Task: estimate the PBE0-D3(BJ)/SMD//B3LYP-D4 result for the aqueous cleavage of the Si-O bond of Si(OH)3-OSi(OH)3 (a cluster model of SiO2) by water (helped by F⁻) (3 further explicit waters, etchant at 1 mol/L, associative path) (remark: this method missed its lab check; in ωB97M-V/SMD it lies below a neighboring minimum, so is no barrier from that side).
Answer: Gibbs free energy of the first transition state (Si-O bond formation and H transfer) relative to the separated reactants at 25 °C 47.7 kJ mol⁻¹

Q: What does PBE0-D3(BJ)/SMD//B3LYP-D4 with no outer waters and a literature proton hydration energy give for the acid ionization [Rh(OH)3(H2O)3](aq) ⇌ H⁺(aq) + [Rh(OH)4(H2O)2]⁻(aq) (remark: the same calculation in ωB97M-V/SMD missed its lab check; the method's mean absolute error on like measurements is 4.1 log units)?
A: The dissociation constant (pKa, 25 °C) is 12.6.

Q: What does DFT (r2SCAN) give for a gallium–arsenic divacancy (v_Ga–v_As) in zincblende gallium(III) arsenide (most stable geometry for each charge state)?
A: The lowest principal elastic dipole moment at charge +1 and EF = Ev (positive sign: defect expands the lattice) is -1.7 eV, the intermediate principal component of the defect elastic dipole in charge state +1, Fermi energy at the valence-band maximum, positive for a defect that expands the host is 1.1 eV and the largest principal value of the elastic dipole tensor in charge state +1 with the Fermi level at the VBM (positive for lattice expansion) is 4.2 eV.

Q: What does DFT (PBEsol) give for interstitial W in wurtzite AlN [P63mc] (neutral) (remark: from a small supercell, whose images affect the defect strongly)?
A: The W–Al distance (4th to 6th nearest Al atoms) is 2.43 Å and the W–Al stretching force constant for the 4th to 6th nearest Al atoms is 8.8 eV/Å².